First-principles data

Within DFT (r2SCAN), HfLa₂N₂O₂ (space group Pbam, #55) is found to have a V/N of 15.1 Å³ per atom. Within r²SCANh, ordered Ge₀.₇₅Si₀.₂₅ (space group R-3, #148) is found to have a V/N of 19.9 Å³ per atom.